Simulation summary

LuLaMgO4 [I4mm] | r²SCAN+rVV10 | hole mass (harmonic mean over directions): 2.476 m_e
dhcp aluminum | r²SCAN+D3(BJ) | density of states within about 0.2 eV of the Fermi level: 0.358 states/eV per atom | shear modulus (Hill average): 42.86 GPa | Young's modulus (Hill average): 111.9 GPa | energy relative to the fcc structure: 20.28 meV/atom | Poisson's ratio (Hill average): 0.305 | longitudinal speed of sound in a polycrystal: 7.307 km/s [measured: Al (Fm-3m): Poisson's ratio = 0.33 (>99.5% pure), longitudinal speed of sound = 6.35 km/s (commercial-purity 2S-O); Al (fcc, Fm-3m): shear modulus = 25.5 GPa, Young's modulus = 70 GPa]
ordered Sc0.75Ga0.25N [P4/mmm] | GW (G0W0@PBE) | calculated smallest direct gap: 1.204 eV
VMgAsO6 [Cm], at 1.5 GPa | PET-OMAD-S (machine-learned potential) | volume: 10.9 Å³ per atom